First-principles data

We ran r2SCAN+rVV10 on an unsupported 3-cation-layer HfO₂ (111) slab cleaved from the cubic Fm-3m phase (clean surface, symmetry-constrained) (remark: not checked against measurements; keeps its phase only while its symmetry is held) and found that its tensile surface stress along the 7.13 Å in-plane lattice vector (compression negative) is 6.18 N/m, its surface stress perpendicular to the 7.13 Å cell edge (tensile positive) is 6.17 N/m and its surface shear stress magnitude along the 7.13 Å cell vector is 0.01 N/m.